Computed values

[ωB97M-V/SMD//B3LYP-D4] aqueous cleavage of the Ge-Ge bond of Ge(GeH3)(OH)2-GeH3 (a cluster model of germanium) by HF with HCl, with 3 extra water molecules treated explicitly, 1 mol L⁻¹ preassembled etchant, via an associative pathway (remark: this method missed its lab check): relative free energy of the product complex (PC) at 25 °C, with the sum of the isolated reactants set to zero = -15.9 kJ/mol